Computed values

Formula & Symmetry & Case & Functional & Density of states within about 0.4 eV of the Fermi energy [states/eV per atom] \\
\hline
intermetallic WRh7 & #225 & neutral W-on-Rh antisite (next to 12 Rh), 32-atom simulation cell & HSE06 & 0.564 \\